Calculated properties

the (100) matlockite-type BaFI surface (P4/nmm, #129) (11.5 Å thick film) was studied in PET-MAD-S 1.6 (machine-learned potential), where its surface formation energy equals 0.39 J m-2. Within DFT-PBEsol, the (101) surface of PtCuAl4 (P4/mmm) (10.1 Å film) is found to have a surface formation energy of 1.36 J m-2. Within DFT-PBE, the (11-20) AlBN2 surface (P3m1, #156) (7.2 Å thick film) is found to have a surface formation energy of 0.94 J m-2. Within DFT (r2SCAN), the (11-20) Cd2MgO3 surface (P3m1, #156) (5.2 Å thick film) is found to have a surface formation energy of 1.01 J m-2. the (100) ordered RuGe0.5Si0.5 surface (P2_1, #4) (14.3 Å thick film) was studied in PET-MAD-S 1.6+D3(BJ) (machine-learned potential), where its surface formation energy equals 2.41 J m-2. the (11-20) InBSb2 surface (P3m1, #156) (4.0 Å thick film) was studied in DFT-PBEsol, where its surface formation energy equals 0.27 J m-2. Within DFT-PBE, the (11-20) Al2NP surface (R3m, #160) (8.6 Å thick film) (remark: doubtful: it includes the strain energy of another functional's geometry) is found to have a surface formation energy of 0.39 J m-2. the (001) pyrite FeS2 surface (Pa-3, #205) (10.6 Å thick film) was studied in DFT (LDA) (remark: doubtful), where its surface formation energy equals 1.59 J m-2. Within Tersoff (force field), the (110) zinc-blende ZnO surface (4.9 Å thick film) is found to have a surface formation energy of 0.65 J m-2. Within PET-OMat-S (machine-learned potential), the (001) monoclinic CoSb2 surface (P2_1/c, #14) (8.8 Å thick film) is found to have a surface formation energy of 0.73 J m-2. Within DFT-PBE, the (001) ordered Hf0.5Ti0.5O2 surface (P2_1/c, #14) (10.4 Å thick film) is found to have a surface formation energy of 1.05 J m-2. Within DFT-PBE, the (001) surface of beta-FeB (Pnma) (8.0 Å film) is found to have a surface formation energy of 2.78 J m-2.